Computed values

SevenNet-l3i5 (machine-learned potential) predicts that RuIrNi4Si6 [Pmm2] has a shear modulus (VRH average) of 55.84 GPa, a VRH Young's modulus of 153.3 GPa, a Poisson's ratio from the Hill-averaged bulk and shear moduli of 0.372, a polycrystalline P-wave velocity of 5.914 km s⁻¹, a transverse sound velocity v_t of the polycrystalline aggregate of 2.666 km s⁻¹ and a θ_D from elastic constants of 388.1 K.

PET-OMat-S (machine-learned potential) gives Co3Ni7 [Amm2] a shear modulus (VRH average) of 96.61 GPa, a VRH Young's modulus of 247.6 GPa, a Poisson's ratio from the Hill-averaged bulk and shear moduli of 0.281, a polycrystalline P-wave velocity of 5.926 km s⁻¹, a transverse sound velocity v_t of the polycrystalline aggregate of 3.268 km s⁻¹ and a θ_D from elastic constants of 490.7 K.

MACE-MPA-0 (machine-learned potential) gives Ti3Ni3Si2Ge [P-6] a shear modulus (VRH average) of 78.97 GPa, a VRH Young's modulus of 204.6 GPa, an elastic stiffness c11 of 238.5 GPa, an elastic stiffness c12 of 105.1 GPa, an elastic stiffness c13 of 142.2 GPa and an elastic stiffness c33 of 257.2 GPa.

SevenNet-0+D3(BJ) (machine-learned potential) gives Rb2SiSb2 [Ibam] a shear modulus (VRH average) of 6.35 GPa, a VRH Young's modulus of 16.27 GPa, a Poisson's ratio from the Hill-averaged bulk and shear moduli of 0.281, a polycrystalline P-wave velocity of 2.323 km s⁻¹, a transverse sound velocity v_t of the polycrystalline aggregate of 1.282 km s⁻¹ and a θ_D from elastic constants of 126.5 K.

EAM (force field) gives Ti2TaMo5 [P42/mmc] a shear modulus (VRH average) of 94.71 GPa, a VRH Young's modulus of 246.8 GPa, a highest Γ-point phonon frequency of the simulation cell of 298.3 1/cm, an energy relative to the I4/mmm ordering of -8.567 meV per atom, a Poisson's ratio from the Hill-averaged bulk and shear moduli of 0.303 and a polycrystalline P-wave velocity of 5.887 km s⁻¹.

MACE-MPA-0 (machine-learned potential) predicts that Ba2RuHgO6 [Fm-3m] has a shear modulus (VRH average) of 31.03 GPa, a VRH Young's modulus of 84.73 GPa, an elastic stiffness c11 of 151.6 GPa, an elastic stiffness c12 of 81.21 GPa, an elastic stiffness c44 of 28.54 GPa and a Poisson's ratio from the Hill-averaged bulk and shear moduli of 0.365.

SevenNet-0 (machine-learned potential) predicts that Cs3In3P2 [R-3m] (remark: doubtful: it relaxed to a cell whose proportions differ from the given one's by over 8%) has a shear modulus (VRH average) of 3.52 GPa, a VRH Young's modulus of 9.83 GPa, an elastic stiffness c11 of 20.44 GPa, an elastic stiffness c12 of 13.60 GPa, an elastic stiffness c13 of 12.15 GPa and an elastic stiffness c33 of 24.11 GPa.

GGA-PBEsol predicts that Pb7SnSe8 [Fm-3m] has a shear modulus (VRH average) of 30.00 GPa, a VRH Young's modulus of 75.96 GPa, an elastic stiffness c11 of 139.9 GPa, an elastic stiffness c12 of 11.20 GPa, an elastic stiffness c44 of 16.98 GPa and a Poisson's ratio from the Hill-averaged bulk and shear moduli of 0.266.

PET-MAD-S 1.6 (machine-learned potential) predicts that YScAl6 [P4/mmm] has a shear modulus (VRH average) of 61.07 GPa, a VRH Young's modulus of 144.2 GPa, an elastic stiffness c11 of 146.7 GPa, an elastic stiffness c12 of 37.91 GPa, an elastic stiffness c13 of 40.49 GPa and an elastic stiffness c33 of 146.4 GPa.

MACE-MPA-0 (machine-learned potential) predicts that CrNi5P [P4/mmm] has a shear modulus (VRH average) of 83.66 GPa, a VRH Young's modulus of 218.7 GPa, an elastic stiffness c11 of 276.0 GPa, an elastic stiffness c12 of 149.5 GPa, an elastic stiffness c13 of 144.8 GPa and an elastic stiffness c33 of 273.4 GPa.

MACE-MPA-0 (machine-learned potential) predicts that K2MnBr4 [I4/mmm] (remark: not the ground state) has a shear modulus (VRH average) of 7.52 GPa, a VRH Young's modulus of 19.66 GPa, an elastic stiffness c11 of 28.65 GPa, an elastic stiffness c12 of 8.28 GPa, an elastic stiffness c13 of 12.22 GPa and an elastic stiffness c33 of 30.72 GPa.

GFN1-xTB (tight binding) predicts that PtNi2Si4 [R-3m] has a shear modulus (VRH average) of 28.22 GPa, a VRH Young's modulus of 76.30 GPa, an elastic stiffness c11 of 144.6 GPa, an elastic stiffness c12 of 94.81 GPa, an elastic stiffness c13 of 48.61 GPa and an elastic stiffness c33 of 118.6 GPa.

PET-OMat-S (machine-learned potential) gives Nb3WC2N2 [P3m1] a shear modulus (VRH average) of 155.5 GPa, a VRH Young's modulus of 400.6 GPa, an elastic stiffness c11 of 528.5 GPa, an elastic stiffness c12 of 214.9 GPa, an elastic stiffness c13 of 198.8 GPa and an elastic stiffness c33 of 550.2 GPa.

MACE-MPA-0 (machine-learned potential) predicts that TiSi3C4 [Amm2] has a shear modulus (VRH average) of 83.77 GPa, a VRH Young's modulus of 218.5 GPa, a Poisson's ratio from the Hill-averaged bulk and shear moduli of 0.304, a polycrystalline P-wave velocity of 9.440 km s⁻¹, a transverse sound velocity v_t of the polycrystalline aggregate of 5.009 km s⁻¹ and a θ_D from elastic constants of 744.9 K.

vdW-DF-cx predicts that GeCO4 [I-4] has a shear modulus (VRH average) of 36.83 GPa, a VRH Young's modulus of 93.47 GPa, an elastic stiffness c11 of 118.5 GPa, an elastic stiffness c12 of 13.96 GPa and an elastic stiffness c13 of 62.14 GPa.

SevenNet-l3i5 (machine-learned potential) predicts that yttrium borate [R-3c] has a shear modulus (VRH average) of 53.59 GPa, a VRH Young's modulus of 142.1 GPa, an elastic stiffness c11 of 245.6 GPa, an elastic stiffness c12 of 113.2 GPa, an elastic stiffness c13 of 97.81 GPa and an elastic stiffness c33 of 156.3 GPa.